formula, symmetry, system, functional, result
SnGe₃Si₁₂, Cm, under biaxial strain of +2.4% in the (100) plane, GGA-PBEsol, maximum first-shell bond length around germanium 2.467 Å; out-of-plane strain ε_⊥ for the (100) orientation -1.502 %
Ge₃Si₃N₈, C2, under biaxial strain of +1.5% in the (100) plane, GGA-PBEsol, maximum first-shell bond length around germanium 1.872 Å; out-of-plane strain ε_⊥ for the (100) orientation -1.705 %
SnSi₃Ge₄, Amm2, uniaxial strain ε = +1.2% along [010], GGA-PBEsol, maximum first-shell bond length around germanium 2.588 Å; ⟨ε_⊥⟩ -0.264 %
LaPdFeGe2, F222, -0.8% biaxial strain in the (001) plane, GGA-PBEsol, maximum first-shell bond length around germanium 2.606 Å; out-of-plane strain ε_⊥ for the (001) orientation 0.873 %
PdPt₃SiGe₃, Pm, under biaxial strain of -1% in the (001) plane, r²SCAN, maximum first-shell bond length around germanium 2.979 Å; out-of-plane strain ε_⊥ for the (001) orientation 1.113 %
GeSi₂O₆, C222, uniaxial strain ε = +3% along [010], GGA-PBEsol, maximum first-shell bond length around germanium 1.737 Å; ⟨ε_⊥⟩ -0.985 %
PbGeO₂, Cm, at a pressure of 2 GPa, rev-vdW-DF2, maximum first-shell bond length around germanium 1.979 Å; change in cell volume -6.164 %
orthorhombic NiGe, Pnma, -, GGA-PBEsol, maximum first-shell bond length around germanium 2.486 Å
SnGeSi₄N₈, Pm, under biaxial strain of -2% in the (001) plane, GGA-PBE, maximum first-shell bond length around germanium 1.859 Å; out-of-plane strain ε_⊥ for the (001) orientation 1.352 %
GeSiO₄, C222₁, under biaxial strain of +2% in the (001) plane, GGA-PBEsol, maximum first-shell bond length around germanium 1.745 Å; out-of-plane strain ε_⊥ for the (001) orientation -0.171 %
SiGe, Pmma, under biaxial strain of -1% in the (010) plane, GGA-PBEsol, maximum first-shell bond length around germanium 2.426 Å; out-of-plane strain ε_⊥ for the (010) orientation 0.534 %
Mg2SnGeO6, Cm, -0.5% biaxial strain in the (100) plane, GGA-PBEsol, maximum first-shell bond length around germanium 1.858 Å; out-of-plane strain ε_⊥ for the (100) orientation 0.525 %
Ti₂SiGe, C2/m, under biaxial strain of +2% in the (001) plane, GGA-PBEsol, maximum first-shell bond length around germanium 2.920 Å; out-of-plane strain ε_⊥ for the (001) orientation -1.583 %
Ge₂Bi₂Te₅, Cm, under biaxial strain of +1.6% in the (001) plane, GGA-PBE, maximum first-shell bond length around germanium 3.417 Å; out-of-plane strain ε_⊥ for the (001) orientation -0.638 %
SnGe₃S₂Se₂, Pm, uniaxial strain ε = -1.2% along [010], rev-vdW-DF2, maximum first-shell bond length around germanium 2.655 Å; ⟨ε_⊥⟩ 0.536 %
Na₂CoGeO₄, Pmn2₁, -, GGA-PBEsol, maximum first-shell bond length around germanium 1.793 Å
CoPt₃GeSi₃, Pm, under biaxial strain of -2% in the (010) plane, GGA-PBE, maximum first-shell bond length around germanium 2.773 Å; out-of-plane strain ε_⊥ for the (010) orientation 2.411 %
SnGeN₂, Ima2, -, GGA-PBE, maximum first-shell bond length around germanium 1.925 Å
GeSi₃, Imm2, -, GGA-PBEsol, maximum first-shell bond length around germanium 2.448 Å
Pt₃PdGeSi₃, Pm, under biaxial strain of -1% in the (100) plane, GGA-PBE, maximum first-shell bond length around germanium 2.930 Å; out-of-plane strain ε_⊥ for the (100) orientation 1.047 %
Ge3SiO8, Cmmm, +3% biaxial strain in the (001) plane, GGA-PBEsol, maximum first-shell bond length around germanium 1.998 Å; out-of-plane strain ε_⊥ for the (001) orientation -1.592 %
SnGeBi2Te5, Cm, +3.6% uniaxial strain along [100], GGA-PBEsol, maximum first-shell bond length around germanium 3.206 Å; ⟨ε_⊥⟩ -0.776 %
Si3CGe2, Cm, +2% biaxial strain in the (010) plane, GGA-PBEsol, maximum first-shell bond length around germanium 2.529 Å; out-of-plane strain ε_⊥ for the (010) orientation -1.716 %
Y₂GeSiO₇, Cm, under biaxial strain of -1.5% in the (010) plane, GGA-PBE, maximum first-shell bond length around germanium 1.761 Å; out-of-plane strain ε_⊥ for the (010) orientation 1.670 %